rev-vdW-DF2 gives the (110) surface of Ta4Mo5 in I4/mmm (20.3 Å film) a work function of 4.86 eV.

AM05 gives the (11-20) facet of rhombohedral LaRuCo2 in R3m, no. 160 (4.1 Å thick film) a work function of 3.37 eV.

DFT-r2SCAN predicts that a sheet of HfTaS3Se (remark: doubtful) has a work function of 5.15 eV.

DFT-r2SCAN gives the (100) facet of tetragonal MgPtIn4 in I4/mcm, no. 140 (10.3 Å thick film) a work function of 4.04 eV.

HISS predicts that a two-dimensional (2D) nanosheet of monoclinic NbCr2Se6 in C2/m, no. 12 (1L) (remark: doubtful: this k-mesh is coarse for a metal) has a work function of 6.39 eV.

BEEF-vdW predicts that the (100) facet of orthorhombic Ti2RuCoSi2 in Pmn21, no. 31 (3.8 Å thick film) has a work function of 4.25 eV.

DFT-HSE06 predicts that the (11-20) surface of MgSc2Se in R-3m (5.4 Å film) has a work function of 3.16 eV.

DFT (LDA) gives the (001) facet of tetragonal Y2NiN2 in I4/mmm, no. 139 (11.9 Å thick film) a work function of 2.85 eV.